First-principles data

- Si nitride Si-N bond cleavage by HF + H₃O⁺ (Si(NH₂)₃-NHSiF₃ cluster, water as solvent), 3 further explicit waters, etchant at 1 mol/L, its parts already together, associative path: PBE0-D3(BJ)/SMD//B3LYP-D4 (remark: this method missed its lab check; probably overstates the barrier, as another protonated group would leave first; ωB97M-V's Si-N barriers are far below those from measured etch rates) Gibbs energy barrier at 25 °C (largest rise from the reactants or any minimum reached first) 79.5 kJ/mol, log10 of the Eyring rate per bond in s⁻¹ (25 °C, 1 mol/L of preassociated etchant) -1.1
- cubic SrTiO₃, carbon interstitial defect (Cᵢ), with the pure elements as reservoirs: hybrid DFT (HSE06) (remark: the perfect host is probably unstable at 0 K; a lower state may be missing; not checked against measurements) formation energy with Fermi level in mid gap 0.12 eV, most stable charge with Fermi level in mid gap 4 e, formation energy with Fermi level at valence band top (charge +4) -6.54 eV
- a-In–Ga–Zn–O with cation ratio In:Ga:Zn = 1:3:6, O atom (bonded to 2 In, 1 Ga and 1 Zn at 1.91 to 2.28 Å), defect-free, quenched sample 1: LAK on r²SCAN geometries (remark: such values missed their lab check; a learned potential made the glass; the sign means little, as η is near 1) quadrupole coupling C_Q of ¹⁷O -2.55 MHz
- gaseous BHMe⁻, singlet, anion of: hydrido(methyl)boron: ωB97X-D3(BJ) B-H distance (center to ligand) 1.243 Å, B-C distance 1.611 Å, C-B-H angle 105 degrees
- 3R-MoS2 (R3m), Hf on Mo's site, with the pure elements as reservoirs: r²SCAN+rVV10 with HSE06 band edges (remark: not checked against measurements) formation energy with Fermi level in mid gap -1.14 eV, most stable charge with Fermi level in mid gap -1 e
- initially unpassivated AlN(101̄0) with fluorine adsorbed to an areal density of 8.6 atoms/nm², removal of one surface atom as AlF3(g), 0.93 nm² cell: rev-vdW-DF2//r²SCAN+rVV10 (remark: not checked against measurements; a rebuilt layer, which a real surface needn't reach; an upper bound) removal energy (at the easiest site found, with any ligands taken from the surface) 6.38 eV
- monoclinic HfO₂, tellurium replacing oxygen (Te(O)), in its lowest form at each charge: DD-r²SCAN (remark: not checked against measurements) relaxation volume (charge 0) 12.6 Å³, slope of the formation energy with tensile biaxial strain in the (001) plane (charge 0) -493 meV/%, slope of the formation energy with tensile strain under uniaxial stress along [100] (charge 0) -82 meV/%
- gaseous MoBr2(CO)2, name: dibromodicarbonylmolybdenum: ωB97M-V//ωB97X-D3(BJ) (remark: not checked against measurements) vertical ionization energy 8.59 eV, adiabatic ionization energy 8.25 eV, vertical electron affinity 2.47 eV, adiabatic electron affinity 2.86 eV, anion vertical detachment energy 3.26 eV